Computed values

crystal & case & theory & remark & result & measured \\
\hline
WSi$_2$(110) (I4/mmm) contact on MgTiO$_3$(0001) (R-3) & - & r2SCAN+rVV10 with HSE06 band edges & this method failed a lab check: a barrier's change between two metals on one substrate & electron barrier 1.64 eV; hole barrier 3.63 eV & - \\
4H-SiC with an a-Al$_{0.8}$Ta$_{0.2}$O$_{1.03}$N$_{0.44}$ overlayer & - & r2SCAN with hybrid band edges & a learned potential made the glass; this method failed a lab check: barrier for electrons & electron barrier 0.382 eV & - \\
Sc5Si3 on InGaAs2(001) & - & r2SCAN with HSE06 band edges & this method failed its lab check & electron barrier -0.17 eV; hole barrier 0.68 eV & - \\
CoPt(001) (P4/mmm) contact on Cs$_2$SnCl$_6$(100) (Fm-3m) & - & r2SCAN+rVV10 with HSE06 band edges & this method failed a lab check: a barrier's change between two metals on one substrate & electron barrier 1.69 eV; hole barrier 2.23 eV & - \\
Pt(001) bonded to M′-fergusonite-structured YTaO$_4$(010) & - & r2SCAN+rVV10 with HSE06 band edges & - & electron barrier 1.80 eV & - \\
Y$_5$Si$_3$/GaN(0001) interface & - & r2SCAN with HSE06 band edges & this method failed its lab check & electron barrier 1.32 eV; hole barrier 1.84 eV & - \\
Te in place of Ge or Si at the interface of NiSi0.5Ge0.5(010) on Si0.5Ge0.5(001) & 1.62×10¹⁴ per cm² & r2SCAN meta-GGA & a nearly equal site gives another shift; a lone dopant may differ; an idealized interface; this method failed its lab check & electron barrier 0.24 eV; hole barrier 0.36 eV & - \\
YPd$_3$/GaAs(001) interface & - & r2SCAN with HSE06 band edges & this method failed its lab check & electron barrier 0.73 eV; hole barrier 0.50 eV & - \\
Sb(0001) (R-3m) contact on KBrO$_3$(11-20) (R3m) & - & r2SCAN+rVV10 with HSE06 band edges & this method failed a lab check: a barrier's change between two metals on one substrate & electron barrier 1.68 eV; hole barrier 3.10 eV & - \\
K/GaN(000-1) interface & - & r2SCAN with HSE06 band edges & this method failed its lab check & electron barrier 3.13 eV; hole barrier 0.02 eV & - \\
BaSi$_6$/Si(001) interface, with interfacial As & - & r2SCAN with HSE06 band edges & this method failed its lab check & electron barrier 0.49 eV; hole barrier 0.63 eV & - \\
ThRh$_3$(100) (Pm-3m) contact on ZrO$_2$(001) (P4$_2$/nmc) & - & r2SCAN+rVV10 with HSE06 band edges & this method failed a lab check: a barrier's change between two metals on one substrate & electron barrier 1.63 eV; hole barrier 4.06 eV & - \\
Ru(0001) bonded to HfO$_2$(−111) (baddeleyite type) & - & r2SCAN+rVV10 with HSE06 band edges & - & electron barrier 2.29 eV & - \\
Au(111)–1L-SnO interface & - & r2SCAN+rVV10 with HSE06 band edges & this method failed a lab check: a barrier's change between two contacts, against spectra & electron barrier 1.461 eV; hole barrier 2.528 eV & - \\
TiAl$_3$(112) (I4/mmm) contact on LiNbO$_3$(11-20) (R3c) & - & r2SCAN+rVV10 with HSE06 band edges & this method failed a lab check: a barrier's change between two metals on one substrate & electron barrier 0.73 eV; hole barrier 4.30 eV & - \\
Fe(110)–1L-MoSe$_2$ interface & - & r2SCAN+rVV10 with HSE06 band edges & this method failed a lab check: a barrier's change between two contacts, against spectra & electron barrier 0.776 eV; hole barrier 1.029 eV & - \\
1L-WS$_2$ with an a-Tm$_{0.8}$Y$_{0.2}$O$_{1.5}$ overlayer & - & r2SCAN with hybrid band edges & a learned potential made the glass; this method failed its lab check; 4f levels left out & electron barrier 3.063 eV; hole barrier 0.546 eV & - \\
Ni$_5$Ge$_3$(001) (C2) contact on BP(111)B (F-43m) & - & r2SCAN+rVV10 with HSE06 band edges & this method failed a lab check: a barrier's change between two metals on one substrate & electron barrier 1.51 eV; hole barrier 0.44 eV & - \\
N substituting for Si at the CoSi$_2$(001)/Si(001) interface with a half monolayer of Co & 1.69×10¹⁴ cm⁻² & r2SCAN meta-GGA & another sort of site lies lower; a lone dopant may differ; an idealized interface; this method failed its lab check & electron barrier 0.43 eV; hole barrier 0.35 eV & - \\
Si with an a-HoO$_{0.91}$N$_{0.39}$ overlayer & - & r2SCAN with hybrid band edges & a learned potential made the glass; this method failed its lab check; 4f levels left out & electron barrier 0.949 eV; hole barrier 1.363 eV & - \\
Rh(001) on BN(110) (zinc blende structure) & - & r2SCAN+rVV10 with HSE06 band edges & - & electron barrier 3.29 eV & - \\
amorphous ZrO2 on Ge & - & r2SCAN with hybrid band edges & a learned potential made the glass; this method failed its lab check & electron barrier 1.911 eV; hole barrier 2.918 eV & the interface of Ge with ZrO2: conduction band offset = 1.76 eV (in size, XPS), valence band offset = 3.22 eV (Ge's edge is the higher, film, ultrathin interfacial GeOx or Zr-O-Ge bonding, synchrotron photoemission) \\
WC(10-10) (P-6m2) contact on YF$_3$(010) (Pnma) & - & r2SCAN+rVV10 with HSE06 band edges & this method failed a lab check: a barrier's change between two metals on one substrate & electron barrier 4.86 eV; hole barrier 5.45 eV & - \\
TiSi(001) (Pnma) contact on TiO$_2$(110) (P4$_2$/mnm) & - & r2SCAN+rVV10 with HSE06 band edges & this method failed a lab check: a barrier's change between two metals on one substrate & electron barrier 0.40 eV; hole barrier 2.97 eV & - \\
Au(111) bonded to La-terminated X1 oxyorthosilicate-structured La$_2$SiO$_5$(010) & - & r2SCAN+rVV10 with HSE06 band edges & - & electron barrier 3.44 eV & - \\
Y5Sn3 on 4H-SiC(000-1) & - & r2SCAN with HSE06 band edges & this method failed its lab check & electron barrier 1.68 eV; hole barrier 1.46 eV & - \\
TaAl$_3$/BP(110) interface & - & r2SCAN with HSE06 band edges & this method failed its lab check & electron barrier 1.29 eV; hole barrier 0.66 eV & - \\
Cr$_2$AlC/4H-SiC(0001) interface & - & r2SCAN with HSE06 band edges & this method failed its lab check & electron barrier 1.28 eV; hole barrier 1.85 eV & - \\
Rh(001) on Y2Si2O7(111) (thortveitite structure) & - & r2SCAN+rVV10 with HSE06 band edges & - & electron barrier 2.75 eV & - \\
Al(111) bonded to B-type pentoxide-structured Ta$_2$O$_5$(100) & - & r2SCAN+rVV10 with HSE06 band edges & - & electron barrier 0.47 eV & - \\
Td-MoTe$_2$–1L-h-BN interface & - & r2SCAN+rVV10 with HSE06 band edges & - & electron barrier 3.505 eV; hole barrier 2.116 eV & - \\
TiW(100) (Fd-3m) [bcc (100)] contact on Mg$_2$PN$_3$(100) (Cmc2$_1$) & - & r2SCAN+rVV10 with HSE06 band edges & this method failed a lab check: a barrier's change between two metals on one substrate & electron barrier 2.25 eV; hole barrier 2.90 eV & - \\